{"formula": "BaBi3", "sg": "Pm-3m", "case": "(311) surface, 6.1 Å film", "xc": "DFT (r2SCAN)", "calculated band gap [eV]": 0.00}
{"formula": "La4Sn2O (lanthanum tin oxide)", "sg": "P2_1/m, No. 11", "case": "Vac_O⁰ center, 28 atoms per supercell", "xc": "DFT (r2SCAN)", "average outward relaxation of the first-neighbor shell around the defect [angstrom]": -0.043, "maximum atomic displacement in the host lattice [angstrom]": 0.175}
{"formula": "MgCdZn2Se4 (magnesium cadmium zinc selenide)", "sg": "P3m1, No. 156", "case": "Mg_Cd⁰ center, 32-atom cell, chemical potentials of the pure elements", "xc": "r2SCAN+D3(BJ)", "E_f [eV]": -1.53}
{"formula": "Ga7As5Sb2", "sg": "R3m", "case": "Zn substituting for Ga (site 6 of 7), 3.57% Zn", "xc": "vdW-DF-cx", "calculated HOMO-LUMO energy gap ΔEHL [eV]": 0.000}
{"formula": "CdBr2 (cadmium bromide)", "sg": "R-3m, No. 166", "case": "two-dimensional structure, 4L", "xc": "rVV10", "electron affinity χ [eV]": 4.76}
{"formula": "intermetallic Nb6WPt", "sg": "I4/mmm, No. 139", "case": "(100) surface, d_slab = 11.4 Å", "xc": "DFT-PBEsol", "work function [eV]": 4.47}
{"formula": "intermetallic Ti3Ni", "sg": "Imm2, No. 44", "xc": "HSE03", "D(E) averaged from about 0.4 eV below to about 0.4 eV above EF [states/eV per atom]": 0.846}
{"formula": "ScSe (scandium selenide)", "sg": "P-6m2, No. 187", "case": "I_Se center, 1-in-18 replacement", "xc": "hybrid DFT (HSE06)", "D(E) averaged from about 0.4 eV below to about 0.4 eV above EF [states/eV per atom]": 0.827}
{"formula": "Zn2SiO4-V", "xc": "BLYP", "remark": "doubtful: it includes the strain energy of another functional's geometry", "ΔEf [eV/atom]": -1.96, "lab value": "Zn2SiO4 (R-3): formation enthalpy -2.4233 eV/atom (298 K)"}
{"formula": "InAl5N4As2", "sg": "R3", "case": "neutral As vacancy (next to 3 Al and 1 In), 48-atom cell", "xc": "DFT (r2SCAN)", "total spin magnetic moment of the cell [Bohr magnetons]": 1, "highest spin moment of any atom [Bohr magnetons]": 0.195}
{"formula": "PtSn2Nb2S10", "sg": "Cm", "case": "sheet, 1 layer", "xc": "HISS", "electron affinity χ [eV]": 5.67}
{"formula": "intermetallic La2Cu3ZnAl4", "sg": "P-4m2, No. 115", "case": "Vac_La⁰ center, 30 atoms per supercell", "xc": "hybrid DFT (HSE06)", "D(E) averaged from about 0.4 eV below to about 0.4 eV above EF [states/eV per atom]": 0.426}
{"formula": "M-type GdTaO4", "sg": "C2/c, No. 15", "case": "(110) surface, d_slab = 4.8 Å", "xc": "PBEsol+SOC", "ionization energy [eV]": 5.15}
{"formula": "angelellite (Fe4As2O11)", "sg": "P-1", "case": "neutral Fe vacancy (site 2 of 2), 34-atom cell", "xc": "DFT (r2SCAN)", "remark": "not the ground state", "total spin magnetic moment of the cell [Bohr magnetons]": 32, "highest spin moment of any atom [Bohr magnetons]": 4.019}
{"formula": "CuSeO4", "sg": "C2/c", "case": "Nb substituting for Se, 1 in 6", "xc": "DFT (r2SCAN)", "energy of substitution [eV]": -5.42}
{"formula": "CaMgNbN3 (calcium magnesium niobium nitride)", "sg": "C2, No. 5", "xc": "DFT (r2SCAN)", "mean Ca–neighbor distance (5 nearest neighbors) [angstrom]": 2.316, "mean Mg–neighbor distance (5 nearest neighbors) [angstrom]": 2.301}
{"formula": "Ta2PdS6", "sg": "C2/m", "case": "Br substituting for S (site 2 of 3), 1 in 18", "xc": "DFT (LDA)", "remark": "doubtful: it includes the strain energy of another functional's geometry", "energy of substitution [eV]": 0.13}
{"formula": "intermetallic NbMoW12Al2", "sg": "C2/m, No. 12", "xc": "DFT (r2SCAN)", "mean Mo–neighbor distance (8 nearest neighbors) [angstrom]": 2.714, "mean Nb–neighbor distance (8 nearest neighbors) [angstrom]": 2.732}
{"formula": "intermetallic Co4Ni3", "sg": "P6_3/m, No. 176", "xc": "DFT (r2SCAN)", "lattice constant a [angstrom]": 6.551, "c-axis lattice parameter [angstrom]": 3.990}
{"formula": "ScGa2CrO6 (scandium gallium chromium oxide)", "sg": "R3, No. 146", "xc": "AK13", "calculated band gap [eV]": 2.87}
{"formula": "CsCl-type UAs", "case": "(110) surface, d_slab = 7.3 Å", "xc": "DFT (LDA)", "work function [eV]": 3.71}
{"formula": "ordered Mn2Ga0.5Al0.5", "sg": "Cmmm, No. 65", "case": "(100) surface, d_slab = 5.8 Å", "xc": "HISS", "work function [eV]": 4.34}
{"formula": "FeCoNi8", "sg": "P4/m", "xc": "AM05", "D(E) averaged from about 0.4 eV below to about 0.4 eV above EF [states/eV per atom]": 1.264, "DOS spin polarization near EF [%]": -61.81, "highest spin moment of any atom [Bohr magnetons]": 2.720}
{"formula": "intermetallic CsKPb2Bi2", "sg": "Cm, No. 8", "case": "Sn_Bi center, 1-in-12 replacement", "xc": "r2SCAN+rVV10", "D(E) averaged from about 0.4 eV below to about 0.4 eV above EF [states/eV per atom]": 0.166}